First-principles data

Q: What does DFT (PBE) give for InTaO2S2 in #65?
A: The bulk modulus B is 106 GPa.

Task: estimate the optB86b-vdW result for silicon on the boron site (Si_B) in a sheet of boron phosphide (site fraction 1/16).
Answer: VBM depth below vacuum 4.99 eV

Task: estimate the DFT-LDA result for a sheet of TiSn4S10 in C2/m (1 layer).
Answer: VBM depth below vacuum 6.61 eV

Q: What does SevenNet-l3i5 (machine-learned potential) give for SnHf2O6 in C222?
A: The mean atomic volume is 25.0 Å³ per atom.

Task: estimate the PET-OMAD-S (machine-learned potential) result for Sn2Si2GeC3 in #160.
Answer: enthalpy of formation 0.37 eV per atom

Q: What does DFT (r2SCAN) give for ordered Zn0.75Cd0.25O in #215?
A: The hole eff. mass (directional harmonic avg.) is 0.377 mₑ.

Task: estimate the MS2 result for Ga substituting for Ge in a sheet of SnGeS2Se2 (25% Ga) (remark: doubtful).
Answer: workfunction 6.36 eV

Task: estimate the DFT-LDA result for the orthorhombic nickel monosilicide(100) surface in #62 (thickness t = 10.4 Å).
Answer: density of states N(E) averaged over approximately E_F ± 0.2 eV 0.398 states/eV per atom

Q: What does DFT (PBE) give for the (100) surface of CdHgZnTe3 in Imm2 (9.0 Å film)?
A: The VBM depth below vacuum is 5.05 eV.

Task: estimate the PET-MAD-S 1.6 (machine-learned potential) result for Mg4CuAu3Sn4 in #215.
Answer: Voigt–Reuss–Hill shear modulus 35.01 GPa, isotropic Young's modulus in the Voigt–Reuss–Hill (VRH) scheme 90.06 GPa, highest zone-center phonon frequency of the computed cell 248.8 cm-1, enthalpy of mixing ΔH_mix from the F-43m end members MgCuSn and MgAuSn 1.412 meV atom⁻¹, Poisson's ratio (Voigt–Reuss–Hill average) 0.286 and aggregate compressional wave velocity V_P 3.859 km/s

Q: What does PET-OMAD-S (machine-learned potential) give for GeSi3C3Sn in #6 (remark: doubtful: it relaxed to a cell whose proportions differ from the given one's by over 8%)?
A: The Voigt–Reuss–Hill shear modulus is 62.04 GPa and the isotropic Young's modulus in the Voigt–Reuss–Hill (VRH) scheme is 161.5 GPa.

Q: What does HSE06@PBE give for Zn4S3Se in Amm2?
A: The calculated E_g is 2.70 eV.

Task: estimate the HSE06@PBE result for the (001) surface of tetragonal BaO2 in I4/mmm (13.5 Å film).
Answer: VBM depth below vacuum 5.73 eV

Q: What does r2SCAN+rVV10 give for a neutral germanium monovacancy (V_Ge) in zinc germanium nitride in #166 (28-atom supercell)?
A: The net spin magnetization integrated over the cell is 3.981 Bohr magnetons and the maximum spin magnetic moment on a single atom is 0.296 Bohr magnetons.

Q: What does DFT (PBEsol) give for IrCu in #123?
A: The a-axis lattice constant is 2.654 Å, the cell length c is 3.671 Å, the crystal density is 16.43 g/cm3, the average nearest-neighbor distance is 2.625 Å and the minimum distance between any two atoms is 2.625 Å.

Q: What does DFT (PBE) give for the (11-20) surface of Au2InSnSb2 in R3m (9.7 Å film)?
A: The average nearest-neighbor distance is 2.814 Å, the z_max − z_min of the slab's atomic positions is 7.773 Å and the minimum distance between any two atoms is 2.752 Å.

Q: What does DFT (PBE) give for the ScGaO3(11-20) surface in #161 (thickness t = 5.2 Å)?
A: The average nearest-neighbor distance is 1.948 Å, the z_max − z_min of the slab's atomic positions is 4.371 Å and the minimum distance between any two atoms is 1.851 Å.

Q: What does rSCAN give for ordered Al0.75Ga0.25N in #215 (remark: doubtful: it includes the strain energy of another functional's geometry)?
A: The enthalpy of mixing ΔH_mix from the F-43m end members GaN and AlN is 0.231 meV atom⁻¹.

Q: What does DFT (PBEsol) give for the magnesium metavanadate(010) surface in #12 (thickness t = 3.5 Å)?
A: The EA is 5.01 eV.

Task: estimate the DFT (r2SCAN) result for a neutral titanium monovacancy (V_Ti) in TiAl2 in #63 (36-atom supercell).
Answer: density of states N(E) averaged over approximately E_F ± 0.4 eV 0.622 states/eV per atom

Task: estimate the optB86b-vdW result for AgCuAl in #44.
Answer: density of states N(E) averaged over approximately E_F ± 0.2 eV 0.225 states/eV per atom and mean Fermi velocity ⟨v_F⟩ 10.93 10⁵ m/s

Task: estimate the DFT (PBE) result for a neutral Ti vacancy (site 3 of 3) in TaTi3Si4 in Pmmm (32-atom cell).
Answer: density of states N(E) averaged over approximately E_F ± 0.4 eV 0.586 states/eV per atom

Task: estimate the DFT (PBE) result for ordered NiGe0.5Si0.5 in #26.
Answer: enthalpy of formation -0.39 eV per atom

Q: What does DFT-LDA give for Ti4CN3 in Pmmm?
A: The a-axis lattice constant is 2.972 Å, the b lattice parameter is 4.186 Å and the cell length c is 5.947 Å.

Task: estimate the SCAN result for a neutral titanium monovacancy (V_Ti) in ordered Hf0.75Ti0.25N in #221 (32-atom supercell).
Answer: density of states N(E) averaged over approximately E_F ± 0.4 eV 0.336 states/eV per atom

Q: What does rev-vdW-DF2 give for the TiCuAl(11-20) surface in #156 (thickness t = 5.6 Å)?
A: The workfunction is 3.96 eV.

Task: estimate the DFT (PBEsol) result for YSc4In2N7 in #8.
Answer: a-axis lattice constant 14.11 Å, b lattice parameter 3.253 Å, cell length c 7.902 Å, crystal density 5.874 g/cm3, average nearest-neighbor distance 2.244 Å and lattice angle β of the conventional cell 111.7 deg

Task: estimate the DFT (r2SCAN) result for the (11-20) surface of MgCd2Zn2Te5 in R3m (4.5 Å film).
Answer: average nearest-neighbor distance 2.645 Å, z_max − z_min of the slab's atomic positions 2.947 Å and minimum distance between any two atoms 2.566 Å

Task: estimate the DFT (r2SCAN) result for antimony on the sulfur site (Sb_S) in ordered CdS0.5Te0.5 in #156 (+3% biaxial strain in the (0001) plane (indexed on the ordered cell), 25% Sb doping).
Answer: calculated width of the largest electronic gap close to E_F 0.660 eV and calculated HOMO-LUMO energy gap ΔE_HL 0.000 eV

Q: What does DFT (PBEsol) give for Na6AsPS8 in #81?
A: The ⟨ε_∞⟩ is 4.540 and the orientationally averaged refractive index in the long-wavelength limit is 2.131.

Task: estimate the HSEsol result for the (11-20) surface of TiSiC2 in P3m1 (9.7 Å film).
Answer: calculated E_g 1.71 eV

Task: estimate the revPBE result for the (110) surface of zinc-blende InP in F-43m (6.3 Å film) (remark: doubtful: it includes the strain energy of another functional's geometry).
Answer: surface energy per unit area 0.54 J/m2
Measurements on it find a surface energy of 0.86 J/m² ((110) face, fracture surface energy).